Calculated properties

antimony(III) phosphate (SbPO₄) (P2₁/m, monoclinic), 2D sheet, 2-layer
functional: PBE+D4
ionization potential: 6.47 eV

Cu2GaAlO4 (C2/m), neutral H interstitial, under +2.4% of biaxial strain in the (10-10) plane, 32-atom cell, from the pure elements
functional: LDA
remark: doubtful: it includes the strain energy of another functional's geometry
formation energy: 0.29 eV